With r²SCAN, we obtain for Al₂Rh (space group Fd3̄m, no. 227) an imaginary part of the dielectric constant due to interband transitions at 3 eV of 12 and an imaginary part of the dielectric constant due to interband transitions at 5 eV of 8.6.
Calculations on Sn₂Ni₉V (space group P4/mmm, no. 123) with r²SCAN yield an imaginary part of the dielectric constant due to interband transitions at 3 eV of 12 and an imaginary part of the dielectric constant due to interband transitions at 5 eV of 7.1.
With r²SCAN, we obtain for Al₁₂Rh₄Eu₃ (space group P6₃/mmc, no. 194) an imaginary part of the dielectric constant due to interband transitions at 3 eV of 19 and an imaginary part of the dielectric constant due to interband transitions at 5 eV of 9.5.
With r²SCAN, we obtain for Hf2MoSb (space group P4/mmm) an imaginary part of the dielectric constant due to interband transitions at 3 eV of 17 and an imaginary part of the dielectric constant due to interband transitions at 5 eV of 10.